Calculated properties

formula	space group	theory	remark	mixing energy relative to CdHg6SeTe6 and CdHg6SeS6 in the Imm2 structure [meV per atom]
CdHg6SeTe2S4	Cm	DFT-HSE06	-	16.02
CdHg6S2SeTe4	Cm	DFT (LDA)	doubtful: it includes the strain energy of another functional's geometry	10.27
CdHg6S5SeTe	Cm	DFT-HSE06	-	9.489